Simulation summary

Compound & Case & Method & Remark & Lower-bound log10 uptake selectivity (rate on bare Ge over rate on SiO$_{2}$) at 400 °C & Lower-bound log10 uptake selectivity (rate on bare Ge over rate on SiO$_{2}$) at 500 °C & Lower-bound log10 uptake selectivity (rate on bare Ge over rate on SiO$_{2}$) at 600 °C & Upper limit of the log10 uptake rate ratio, bare Ge vs. SiO$_{2}$, at 400 °C & Upper limit of the log10 uptake rate ratio, bare Ge vs. SiO$_{2}$, at 500 °C & Upper limit of the log10 uptake rate ratio, bare Ge vs. SiO$_{2}$, at 600 °C \\
\hline
clean germanium (100) with p(2×2) buckled dimers versus amorphous SiO$_{2}$ with OH groups at a density of 4.1 nm⁻² & initial uptake of methylsilane with no inhibitor, precursor at 10 Pa & transition-state theory on optB88-vdW//r2SCAN+rVV10 (no better than guessing on published processes) & r2SCAN+rVV10 missed its lab check on sticking probabilities; first steps on ideal surfaces, not a film's selectivity; one patch of a glass that a learned potential made; the limits are for a further step that takes 1 s or no time; the slab has a lower form; this approach missed its lab check on selectivity & 3.7 & 1.7 & 0.2 & 4.7 & 4.3 & 3.9 \\